Computed values

When indium-site zinc (Zn(In)) in cubic HfPdAgIn (F-43m) (1 in 8) is calculated with r2SCAN+SOC, the density of states within about 0.4 eV of the Fermi energy is 0.403 states/eV per atom.
When the (11-20) surface of SrNiH6 (R-3m) (7.0 Å film) is calculated with DFT (PBEsol), the VBM depth below vacuum is 5.22 eV.